Simulation summary

| Compound | Space group | Method | Result |
|---|---|---|---|
| Sr$_{2}$Pt$_{6}$GeSi | C2/m | r2SCAN | zz component of the Sr electric-field-gradient tensor in its principal axis system 2.07 ×10²¹ V/m²; asymmetry parameter η of the Sr EFG tensor 0.48; size of the Sr NMR quadrupolar coupling C$_{Q}$ 15.3 MHz; highest nuclear quadrupole resonance frequency of strontium 2.49 MHz; zz component of the Ge electric-field-gradient tensor in its principal axis system -9.66 ×10²¹ V/m²; asymmetry parameter η of the Ge EFG tensor 0.23 |
| RbNpF6 | R-3 | r2SCAN+U | zz component of the Rb electric-field-gradient tensor in its principal axis system 4.57 ×10²¹ V/m²; asymmetry parameter η of the Rb EFG tensor 0.12; size of the Rb NMR quadrupolar coupling C$_{Q}$ 14.8 MHz; highest nuclear quadrupole resonance frequency of rubidium 7.40 MHz; zz component of the F electric-field-gradient tensor in its principal axis system 5.24 ×10²¹ V/m²; asymmetry parameter η of the F EFG tensor 0.08 |
| titanium diselenide | P6$_{3}$mc | r2SCAN+rVV10 | zz component of the Ti electric-field-gradient tensor in its principal axis system -2.26 ×10²¹ V/m²; asymmetry parameter η of the Ti EFG tensor 0.00; size of the Ti NMR quadrupolar coupling C$_{Q}$ 13.5 MHz; highest nuclear quadrupole resonance frequency of titanium 2.90 MHz |
| C4H6Cl4N2Zr | P21/c | r2SCAN+rVV10 | zz component of the Zr electric-field-gradient tensor in its principal axis system 3.09 ×10²¹ V/m²; asymmetry parameter η of the Zr EFG tensor 0.80; size of the Zr NMR quadrupolar coupling C$_{Q}$ 13.1 MHz; highest nuclear quadrupole resonance frequency of zirconium 3.60 MHz |
| NbNiRuZn | I$\bar{4}$m2 | r2SCAN | zz component of the Nb electric-field-gradient tensor in its principal axis system -0.18 ×10²¹ V/m²; asymmetry parameter η of the Nb EFG tensor 0.00; size of the Nb NMR quadrupolar coupling C$_{Q}$ 1.42 MHz; highest nuclear quadrupole resonance frequency of niobium 0.236 MHz; zz component of the Ni electric-field-gradient tensor in its principal axis system -0.25 ×10²¹ V/m²; asymmetry parameter η of the Ni EFG tensor 0.00 |
| Sr$_{11}$Mg$_{2}$Si$_{10}$ | C2/m | r2SCAN | zz component of the Mg electric-field-gradient tensor in its principal axis system 0.62 ×10²¹ V/m²; asymmetry parameter η of the Mg EFG tensor 0.15; size of the Mg NMR quadrupolar coupling C$_{Q}$ 3.01 MHz; highest nuclear quadrupole resonance frequency of magnesium 0.898 MHz |
| Tl$_{3}$Cr$_{2}$HfSe$_{6}$ | C2/m | r2SCAN | zz component of the Cr electric-field-gradient tensor in its principal axis system -0.36 ×10²¹ V/m²; asymmetry parameter η of the Cr EFG tensor 0.25; size of the Cr NMR quadrupolar coupling C$_{Q}$ 1.32 MHz; highest nuclear quadrupole resonance frequency of chromium 0.666 MHz; zz component of the Hf electric-field-gradient tensor in its principal axis system 2.53 ×10²¹ V/m²; asymmetry parameter η of the Hf EFG tensor 0.13 |
| Pd$_{4}$AgTe | P2$_{1}$/m | r2SCAN | zz component of the Ag electric-field-gradient tensor in its principal axis system -1.49 ×10²¹ V/m²; asymmetry parameter η of the Ag EFG tensor 0.13; zz component of the Te electric-field-gradient tensor in its principal axis system 8.13 ×10²¹ V/m²; asymmetry parameter η of the Te EFG tensor 0.98 |
| Zr$_{6}$NiBi$_{2}$ | P$\bar{6}$2m | r2SCAN | zz component of the Ni electric-field-gradient tensor in its principal axis system 5.94 ×10²¹ V/m²; asymmetry parameter η of the Ni EFG tensor 0.00; size of the Ni NMR quadrupolar coupling C$_{Q}$ 23.3 MHz; highest nuclear quadrupole resonance frequency of nickel 11.6 MHz; zz component of the Bi electric-field-gradient tensor in its principal axis system 4.86 ×10²¹ V/m²; asymmetry parameter η of the Bi EFG tensor 0.00 |
| K2SrNpSe4 | P2/m | r2SCAN+rVV10 | zz component of the Sr electric-field-gradient tensor in its principal axis system 2.75 ×10²¹ V/m²; asymmetry parameter η of the Sr EFG tensor 0.69; size of the Sr NMR quadrupolar coupling C$_{Q}$ 20.3 MHz; highest nuclear quadrupole resonance frequency of strontium 3.25 MHz |
| CaIn$_{6}$Sn | P4/mmm | r2SCAN | zz component of the Sn electric-field-gradient tensor in its principal axis system -4.34 ×10²¹ V/m²; asymmetry parameter η of the Sn EFG tensor 0.00 |
| La$_{2}$CoInBi | P4/mmm | r2SCAN+rVV10 | zz component of the Bi electric-field-gradient tensor in its principal axis system -9.58 ×10²¹ V/m²; asymmetry parameter η of the Bi EFG tensor 0.00; size of the Bi NMR quadrupolar coupling C$_{Q}$ 97.8 MHz; highest nuclear quadrupole resonance frequency of bismuth 16.3 MHz |